First-principles data

When SnYb(101) surface (space group No. 123) (outermost layer SnYb, subsurface SnYb) is calculated with DFT (r2SCAN), the tensile surface stress averaged over directions is 1.2 N/m. We ran DFT (r2SCAN) on the (001) surface of Zr4GeN2 (space group Cmcm) (ending in ZrGe over Zr) and found that its work function is 3.7 eV.